Relaxed structures from a DFT study of SiCl3I adsorbed on Si-terminated Mo5Si3(110)

They can include metastable forms and reference structures, such as a clean host or a free molecule. Learned potentials proposed many of the starting structures, and made any amorphous part.

A slab (Cl3IMo30Si25), relaxed in rev-vdW-DF2 with the first 21 atoms held:
59
Lattice="10.0396 0 0 -0.743 10.012 0 0 0 25" pbc="T T F"
Si 9.141 0.834 6
Si 7.344 2.503 6
Si 5.547 4.172 6
Si 3.75 5.84 6
Si 1.953 7.509 6
Si 0.156 9.178 6
Mo 6.842 0.161 7.01
Mo 1.4 1.508 7.01
Mo 3.248 3.498 7.01
Mo 7.846 4.845 7.01
Mo -0.346 6.835 7.01
Mo 4.251 8.183 7.01
Si 4.121 0.834 7.129
Si 0.527 4.172 7.129
Si 6.973 7.509 7.129
Mo 8.93 2.409 8.058
Mo 5.758 2.597 8.058
Mo 5.335 5.746 8.058
Mo 2.164 5.935 8.058
Mo 1.741 9.083 8.058
Mo 8.61 9.272 8.058
Mo 5.006 0.014 9.414
Si 0.782 0.84 9.392
Si 7.466 0.839 9.376
Mo 3.233 1.659 9.446
Si 3.868 4.163 9.391
Si 7.221 4.17 9.377
Mo -0.362 4.997 9.406
Mo 7.853 6.691 9.428
Si 0.282 7.509 9.377
Si 3.619 7.512 9.375
Mo 6.088 8.329 9.428
Mo 1.411 3.351 9.457
Mo 8.957 2.408 10.735
Mo 5.736 2.602 10.738
Mo 5.345 5.758 10.718
Mo 2.167 5.905 10.733
Mo 1.736 9.104 10.74
Mo 8.598 9.259 10.723
Mo 6.827 0.153 11.72
Mo 7.849 4.852 11.726
Mo -0.357 6.83 11.723
Mo 4.259 8.198 11.717
Si 4.154 0.805 11.781
Si 0.461 4.231 11.775
Si 6.972 7.508 11.846
Mo 1.397 1.49 11.851
Mo 3.264 3.506 11.857
Si 7.35 2.5 12.741
Si 1.949 7.496 12.735
Si 9.1 0.795 12.77
Si 5.582 4.207 12.781
Si 3.785 5.89 12.771
Si 0.128 9.141 12.79
I 2.018 2.814 14.305
Cl 3.223 9.69 15.415
Si 3.58 1.588 16.017
Cl 5.324 2.641 16.194
Cl 2.576 1.587 17.805

A slab (Cl3IMo30Si25), relaxed in rev-vdW-DF2 with the first 21 atoms held:
59
Lattice="10.0396 0 0 -0.743 10.012 0 0 0 25" pbc="T T F"
Si 9.141 0.834 6
Si 7.344 2.503 6
Si 5.547 4.172 6
Si 3.75 5.84 6
Si 1.953 7.509 6
Si 0.156 9.178 6
Mo 6.842 0.161 7.01
Mo 1.4 1.508 7.01
Mo 3.248 3.498 7.01
Mo 7.846 4.845 7.01
Mo -0.346 6.835 7.01
Mo 4.251 8.183 7.01
Si 4.121 0.834 7.129
Si 0.527 4.172 7.129
Si 6.973 7.509 7.129
Mo 8.93 2.409 8.058
Mo 5.758 2.597 8.058
Mo 5.335 5.746 8.058
Mo 2.164 5.935 8.058
Mo 1.741 9.083 8.058
Mo 8.61 9.272 8.058
Mo 5.005 0.013 9.428
Si 0.773 0.835 9.377
Si 7.472 0.833 9.377
Mo 3.24 1.652 9.428
Mo 1.416 3.346 9.406
Si 3.873 4.174 9.377
Si 7.225 4.18 9.392
Mo 7.861 6.685 9.446
Si 0.271 7.502 9.391
Si 3.63 7.503 9.375
Mo 6.089 8.33 9.414
Mo -0.357 4.992 9.456
Mo 8.927 2.436 10.735
Mo 5.746 2.585 10.723
Mo 5.357 5.742 10.74
Mo 2.135 5.936 10.733
Mo 1.753 9.093 10.718
Mo 8.616 9.25 10.738
Mo 6.835 0.145 11.72
Mo 1.407 1.512 11.726
Mo 3.243 3.486 11.723
Mo 4.266 8.192 11.717
Si 4.121 0.833 11.846
Si 0.591 4.11 11.775
Si 6.941 7.539 11.782
Mo 7.828 4.841 11.851
Mo -0.339 6.852 11.857
Si 9.138 0.84 12.74
Si 3.738 5.836 12.735
Si 7.308 2.459 12.77
Si 5.513 4.141 12.79
Si 2 7.548 12.771
Si 0.188 9.215 12.78
I 9.103 5.558 14.305
Cl 5.825 7.25 15.425
Si 7.764 7.023 16.017
Cl 8.672 8.848 16.181
Cl 7.856 6.03 17.808

A slab (Cl3IMo30Si25), relaxed in rev-vdW-DF2 with the first 21 atoms held:
59
Lattice="10.0396 0 0 -0.743 10.012 0 0 0 25" pbc="T T F"
Si 9.141 0.834 6
Si 7.344 2.503 6
Si 5.547 4.172 6
Si 3.75 5.84 6
Si 1.953 7.509 6
Si 0.156 9.178 6
Mo 6.842 0.161 7.01
Mo 1.4 1.508 7.01
Mo 3.248 3.498 7.01
Mo 7.846 4.845 7.01
Mo -0.346 6.835 7.01
Mo 4.251 8.183 7.01
Si 4.121 0.834 7.129
Si 0.527 4.172 7.129
Si 6.973 7.509 7.129
Mo 8.93 2.409 8.058
Mo 5.758 2.597 8.058
Mo 5.335 5.746 8.058
Mo 2.164 5.935 8.058
Mo 1.741 9.083 8.058
Mo 8.61 9.272 8.058
Mo 5.002 0.016 9.428
Si 0.768 0.838 9.375
Si 7.47 0.834 9.377
Mo 3.237 1.655 9.428
Mo 1.411 3.352 9.414
Si 3.872 4.176 9.376
Si 7.228 4.177 9.392
Mo -0.361 4.997 9.446
Si 0.273 7.5 9.391
Si 3.627 7.507 9.377
Mo 6.083 8.335 9.406
Mo 7.856 6.688 9.456
Mo 8.924 2.429 10.74
Mo 5.747 2.584 10.723
Mo 5.362 5.745 10.735
Mo 2.142 5.94 10.738
Mo 1.75 9.095 10.718
Mo 8.613 9.243 10.733
Mo 6.831 0.155 11.723
Mo 1.408 1.523 11.717
Mo 3.233 3.49 11.72
Mo 4.255 8.19 11.726
Si 4.12 0.834 11.846
Si 0.559 4.143 11.782
Si 6.906 7.569 11.775
Mo 7.843 4.827 11.851
Mo -0.33 6.843 11.857
Si 9.138 0.822 12.735
Si 3.755 5.837 12.741
Si 7.316 2.467 12.79
Si 5.505 4.133 12.77
Si 1.988 7.544 12.781
Si 0.191 9.228 12.771
I 8.46 6.153 14.305
Cl 0.379 3.022 15.413
Si -0.02 4.928 16.019
Cl 1.717 5.99 16.205
Cl 9.008 4.918 17.803

A slab (Cl3IMo30Si25), relaxed in rev-vdW-DF2 with the first 21 atoms held:
59
Lattice="10.0396 0 0 -0.743 10.012 0 0 0 25" pbc="T T F"
Si 9.141 0.834 6
Si 7.344 2.503 6
Si 5.547 4.172 6
Si 3.75 5.84 6
Si 1.953 7.509 6
Si 0.156 9.178 6
Mo 6.842 0.161 7.01
Mo 1.4 1.508 7.01
Mo 3.248 3.498 7.01
Mo 7.846 4.845 7.01
Mo -0.346 6.835 7.01
Mo 4.251 8.183 7.01
Si 4.121 0.834 7.129
Si 0.527 4.172 7.129
Si 6.973 7.509 7.129
Mo 8.93 2.409 8.058
Mo 5.758 2.597 8.058
Mo 5.335 5.746 8.058
Mo 2.164 5.935 8.058
Mo 1.741 9.083 8.058
Mo 8.61 9.272 8.058
Mo 5.005 0.013 9.414
Si 0.783 0.841 9.391
Si 7.464 0.841 9.375
Mo 3.233 1.659 9.446
Si 3.869 4.163 9.392
Si 7.221 4.169 9.377
Mo -0.362 4.997 9.406
Mo 7.853 6.691 9.428
Si 0.282 7.508 9.377
Si 3.622 7.51 9.376
Mo 6.089 8.33 9.428
Mo 1.411 3.351 9.457
Mo 8.959 2.408 10.734
Mo 5.737 2.601 10.74
Mo 5.348 5.758 10.723
Mo 2.167 5.908 10.735
Mo 1.735 9.105 10.738
Mo 8.598 9.262 10.718
Mo 6.828 0.152 11.717
Mo 7.851 4.856 11.723
Mo -0.353 6.832 11.726
Mo 4.258 8.198 11.72
Si 4.153 0.804 11.781
Si 0.462 4.233 11.775
Si 6.973 7.509 11.846
Mo 1.394 1.491 11.857
Mo 3.265 3.502 11.851
Si 7.356 2.507 12.735
Si 1.956 7.504 12.741
Si 9.094 0.795 12.771
Si 5.581 4.201 12.791
Si 3.785 5.884 12.77
Si 0.124 9.14 12.781
I 1.989 2.784 14.305
Cl 5.236 1.017 15.396
Si 3.316 1.31 16.018
Cl 1.613 9.527 16.229
Cl 3.285 2.335 17.794

A slab (Cl3IMo30Si25), relaxed in rev-vdW-DF2 with the first 21 atoms held:
59
Lattice="10.0396 0 0 -0.743 10.012 0 0 0 25" pbc="T T F"
Si 9.141 0.834 6
Si 7.344 2.503 6
Si 5.547 4.172 6
Si 3.75 5.84 6
Si 1.953 7.509 6
Si 0.156 9.178 6
Mo 6.842 0.161 7.01
Mo 1.4 1.508 7.01
Mo 3.248 3.498 7.01
Mo 7.846 4.845 7.01
Mo -0.346 6.835 7.01
Mo 4.251 8.183 7.01
Si 4.121 0.834 7.129
Si 0.527 4.172 7.129
Si 6.973 7.509 7.129
Mo 8.93 2.409 8.058
Mo 5.758 2.597 8.058
Mo 5.335 5.746 8.058
Mo 2.164 5.935 8.058
Mo 1.741 9.083 8.058
Mo 8.61 9.272 8.058
Mo 5.003 0.015 9.429
Si 0.776 0.835 9.376
Si 7.467 0.833 9.377
Mo 3.24 1.652 9.427
Mo 1.407 3.355 9.431
Si 3.873 4.17 9.377
Si 7.222 4.172 9.378
Mo -0.354 4.991 9.432
Mo 7.854 6.691 9.434
Si 0.279 7.508 9.379
Si 3.627 7.51 9.378
Mo 6.092 8.326 9.433
Mo 8.946 2.426 10.724
Mo 5.743 2.578 10.725
Mo 5.355 5.765 10.724
Mo 2.148 5.919 10.726
Mo 1.759 9.101 10.727
Mo 8.593 9.252 10.724
Mo 6.839 0.155 11.735
Mo 1.402 1.512 11.73
Mo 3.245 3.497 11.731
Mo 7.847 4.847 11.737
Mo -0.347 6.835 11.738
Mo 4.256 8.187 11.736
Si 4.119 0.838 11.84
Si 0.524 4.175 11.845
Si 6.974 7.508 11.854
Si 9.14 0.833 12.755
Si 7.344 2.502 12.756
Si 5.544 4.167 12.754
Si 3.752 5.841 12.753
Si 1.954 7.512 12.76
Si 0.157 9.181 12.757
I 4.529 0.837 15.529
Cl 1.672 3.15 15.546
Si 3.372 2.701 16.595
Cl 4.579 4.351 16.618
Cl 2.86 2.226 18.514
